H2MgHgO2F2 in Pm, no. 6 was studied in LDA, where its vt (polycrystal) equals 1.988 km/s and its θD from elastic constants equals 310.6 K.
Within PET-OMat-S (machine-learned potential), Ta5VNi2 in P-4m2 is found to have a vt (polycrystal) of 2.469 km/s and a θD from elastic constants of 327.1 K.
Ba4Na4Se3SF4 in I4mm, no. 107 was studied in PET-MAD-S 1.6 (machine-learned potential), where its vt (polycrystal) equals 2.263 km/s and its θD from elastic constants equals 260.0 K.
LaTl2BiSe4 in P2/m, no. 10 was studied in PBEsol, where its vt (polycrystal) equals 1.667 km/s and its θD from elastic constants equals 178.3 K.
MnFe2PtNi4 in Amm2 was studied in MACE-MPA-0 (machine-learned potential), where its vt (polycrystal) equals 2.857 km/s and its θD from elastic constants equals 413.8 K.
Within PET-OMAD-S (machine-learned potential), Ta2V3Mo in R-3m, no. 166 is found to have a vt (polycrystal) of 2.288 km/s and a θD from elastic constants of 310.4 K.
Within PET-MAD-S 1.6 (machine-learned potential), IrSn3Pb in Aem2, no. 39 is found to have a vt (polycrystal) of 1.722 km/s and a θD from elastic constants of 197.1 K.
BaSrZrTaO6 in F-43m, no. 216 was studied in PBEsol, where its vt (polycrystal) equals 3.506 km/s and its θD from elastic constants equals 485.6 K.
Within r2SCAN, Ga2Al2S2TeSe3 in P1, no. 1 is found to have a vt (polycrystal) of 2.325 km/s and a θD from elastic constants of 260.5 K.
Mg2ZnCd3SeSTe4 in Cm, no. 8 was studied in MACE-MPA-0 (machine-learned potential), where its vt (polycrystal) equals 1.754 km/s and its θD from elastic constants equals 185.0 K.
Fe6NiPtB8 in C2, no. 5 was studied in PET-OMat-S (machine-learned potential), where its vt (polycrystal) equals 3.775 km/s and its θD from elastic constants equals 617.5 K.
HfZr3N4O2 in Amm2, no. 38 was studied in MACE-MPA-0 (machine-learned potential), where its vt (polycrystal) equals 2.317 km/s and its θD from elastic constants equals 298.0 K.
Within PBEsol, K4Ag2Au2SeS3 in Imm2, no. 44 is found to have a vt (polycrystal) of 1.843 km/s and a θD from elastic constants of 209.8 K.
Within MACE-MPA-0 (machine-learned potential), Au3Sn3BiSb2 in P1, no. 1 is found to have a vt (polycrystal) of 1.044 km/s and a θD from elastic constants of 117.8 K.
Within MACE-MPA-0 (machine-learned potential), Ca3MgB16 in Pm, no. 6 is found to have a vt (polycrystal) of 6.010 km/s and a θD from elastic constants of 934.9 K.
Within N12, Ba2Sr2O3 in Cmm2, no. 35 is found to have a vt (polycrystal) of 1.708 km/s and a θD from elastic constants of 187.6 K.